Calculated properties

At the r2SCAN level, a dilute solid solution of palladium in Ti₄BN₂ in Cmcm shows a solution energy of Pd on the B site of 0.54 eV, a heat of solution of palladium on the boron sublattice at the solubility limit of 1.41 eV and a volume change per Pd atom substituting for B of 11.5 Å3.